First-principles data

intermetallic La6RhIr2 (No. 15)
functional: r²SCAN
bulk modulus: 29 GPa

intermetallic Li17Mg18Ni4 (No. 139)
functional: PBEsol
formation energy: 0.0 eV per atom

Cu4GeS4 (P21/c)
functional: r²SCAN
bulk modulus: 76 GPa

LiGe6(BF4)N6F6 (P-3)
functional: vdW-DF-cx
density: 3.62 g/cm³
energy above competing phases: 91 meV/atom

strontium oxide SrO (No. 194)
functional: r²SCAN
electron effective mass: 0.62 electron masses
lab value: SrO (Fm-3m): electron mass 0.77 m_e (polaron, Hall mobility)

BiW2S4Cl3 (No. 149)
functional: HSE06
calculated band gap: 1.9 eV

ErOF (No. 62)
functional: r²SCAN
bulk modulus: 152 GPa

Sn7Nb4O24 (P2/m)
functional: r²SCAN
formation energy: -2.2 eV per atom

calcium gallium antimonide CaGa2Sb2 (No. 166)
functional: HSE06
calculated band gap: 0.0 eV

Cu5SiAsS7(10-3) surface (No. 4)
functional: r²SCAN
surface energy: 0.3 J/m²

Na3C26(BH4)2 (No. 143)
functional: HSE06
calculated band gap: 0.0 eV

lutetium telluride LuTe2 (No. 164)
functional: vdW-DF-cx
magnetic moment: 0.0 μB per atom

thorium magnesium boride ThMg27B56 (No. 175)
functional: r²SCAN
magnetic moment: 0.0 μB per atom

Co3IrSi2P2 (No. 4)
functional: r²SCAN
magnetic moment: 0.0 μB per atom

intermetallic NbCoAl (No. 62)
functional: r²SCAN
mean energy of a set of vacancies: 2.71 eV

ordered HfGe0.5Si0.5O4 (No. 82)
functional: r²SCAN
static dielectric constant: 15

sodium hafnium titanium oxide Na2Hf2Ti2O9 (No. 165)
functional: r²SCAN
shear modulus: 46.7 GPa
Young's modulus: 122 GPa

Zn3TeO6 (No. 148)
functional: r2SCAN+rVV10
formation energy: -1.5 eV per atom

gallium sulfide Ga2S3 (No. 115)
functional: HSEsol
calculated least direct gap: 3.37 eV
density: 2.67 g/cm³
energy above competing phases: 16 meV/atom
lab value: Ga2S3 (Cc): band gap 3.2 eV; Ga2S3 (α, monoclinic, Cc): density 3.74 g/cm³

intermetallic Li3Sr2Bi(01-15) surface (No. 166)
functional: r2SCAN+rVV10
surface energy: 0.5 J/m²

hafnium indium boride Hf3In2B4 (No. 12)
functional: r²SCAN
magnetic moment: 0.0 μB per atom

intermetallic La5CoGa2 (No. 55)
functional: r²SCAN
magnetic moment: 0.0 μB per atom

tantalum gold carbide Ta5Au6C4 (No. 164)
functional: r²SCAN
bulk modulus: 211 GPa

BaSrPdTiO6 (F-43m)
functional: r2SCAN+rVV10
calculated least direct gap: 1.01 eV

MgAl2Se4 (Pc)
functional: HSE06
calculated least direct gap: 3.76 eV
calculated band gap with spin-orbit coupling: 3.65 eV

europium iridium boride EuIr4B4 (No. 86)
functional: r²SCAN
formation energy: -0.6 eV per atom

magnesium scandium hafnium nitride MgScHf2N4 (No. 51)
functional: r²SCAN
magnetic moment: 0.0 μB per atom

(CO2)(TeF6) (No. 65)
functional: r²SCAN
electronic permittivity by r2SCAN: 1.99

manganese arsenide MnAs2 (No. 58)
functional: r²SCAN
density: 6.13 g/cm³
energy above competing phases: 21 meV/atom
cohesive energy: 3.27 eV/atom
states at Fermi level: 0.31 per eV per atom

Sr2La2Cu2CoO10 (No. 139)
functional: r²SCAN
calculated band gap: 0.0 eV

AgMg7Hg23BS32 (No. 8)
functional: HSEsol
magnetic moment: 0.0 μB per atom

scandium tantalum carbide Sc2Ta3C5 (No. 12), (101) face
functional: r²SCAN
surface energy: 1.6 J/m²